| crystal | theory | remark | ΔE of reaction with adsorbates at infinite separation [eV] |
|---|---|---|---|
| the reaction CH3N(CH)CH3* + O* → CH3N(C)CH3* + OH* on Ru(0001) | rev-vdW-DF2 | not checked against measurements | 0.07 |